1. Co in Fm-3m, interstitial O, ferromagnetic, most stable site, O next to 6 Co, O taken from H2O with release of H2: RPBE (remark: this method missed its lab check on heats of solution) solution energy (without zero-point energy) 2.52 eV, solution energy (with zero-point energy) 2.31 eV
2. CoSi2 in Fm-3m, Sn on Co's site, rich limits set by the pure elements or spontaneous vacancies, ignoring other compounds: optB86b-vdW on r²SCAN geometries (remark: not checked against measurements) solution energy (Co-rich, Sn from bulk Sn) 3.99 eV, solution energy (Si-rich, Sn from bulk Sn) 2.65 eV
3. amorphous SiBCN with 8% H (modelled as Si28B24N54C8H10), one NH3 molecule, at one cell's lowest site, centred 1.83 Å from the nearest atom of the undisturbed glass, closest contact N to Si 1.88 Å: r²SCAN on r²SCAN+rVV10 geometries (remark: not checked against measurements; the glass is a bond-switching model; bonds of the glass change; for the intact gas, which may also react with the glass; counted from a lower form of the glass) solution energy (from the free gas, negative if bound) -2.24 eV
4. an extra Cu atom in amorphous SiO2, charge +1, Fermi level at mid-gap, mean over cells' lowest sites: HSE06 on r²SCAN geometries (remark: not checked against measurements; a learned potential made the glass) solution energy (against a free Cu atom) -1.68 eV
5. vitreous SiO2, one Kr atom, at one cell's lowest site, centred 3.57 Å from the nearest atom of the undisturbed glass, closest contact Kr to O 3.58 Å: PBE0-D3(BJ) on r²SCAN+rVV10 geometries (remark: not checked against measurements; a learned potential made the glass) solution energy (from the free gas, negative if bound) -0.32 eV
6. K_i in amorphous Zr2Al2O7, charge +1, Fermi level at mid-gap, mean over cells' lowest sites: DFT-r2SCAN (remark: not checked against measurements; a learned potential made the glass) solution energy (against bulk K) -0.71 eV, solution energy (against a free K atom) -1.55 eV
7. niobium carbide in Fm-3m, no. 225, Ru interstitial defect: optB86b-vdW on r²SCAN geometries (remark: not checked against measurements) solution energy (against bulk Ru) 7.84 eV
8. Ba dissolved interstitially in amorphous silicon nitride SiN:H with 20% H, charge 0, mean over cells' lowest sites: DFT-r2SCAN (remark: not checked against measurements; the glass is a bond-switching model) solution energy (against bulk Ba) -2.33 eV, solution energy (against a free Ba atom) -4.34 eV
9. single Be atom inserted into an amorphous SiCN:H network with 39 at.% H, charge +2, Fermi level at mid-gap, mean over cells' lowest sites: DD-PBE0 on r²SCAN geometries (remark: not checked against measurements; the glass is a bond-switching model; the glass settled further in some cells) solution energy (against a free Be atom) -2.18 eV
10. an extra Ru atom in hydrogenated amorphous silicon nitride (SiN:H) with 20% H, charge +2, Fermi level at mid-gap, mean over cells' lowest sites: DD-PBE0 on r²SCAN geometries (remark: not checked against measurements; the glass is a bond-switching model; the glass settled further in some cells) solution energy (against a free Ru atom) -1.89 eV
11. H-free amorphous silicon oxycarbide with 9 at.% C (Si42C10O64 model), one H2O molecule, at one cell's lowest site, centred 2.31 Å from the nearest atom of the undisturbed glass, closest contact H to O 1.82 Å: PBE0-D3(BJ) on r²SCAN+rVV10 geometries (remark: not checked against measurements; the glass is a bond-switching model; for the intact gas, which may also react with the glass) solution energy (from the free gas, negative if bound) -0.73 eV
12. organosilicate glass (SiCOH) with CH2 as a quarter of its bridges (modelled as Si32C16O48H32), one Ne atom, at one cell's lowest site, centred 2.56 Å from the nearest atom of the undisturbed glass, closest contact Ne to H 2.60 Å: r²SCAN+rVV10 (remark: not checked against measurements; the glass is a bond-switching model) solution energy (from the free gas, negative if bound) -0.14 eV, zero-point correction to the solution energy 0.01 eV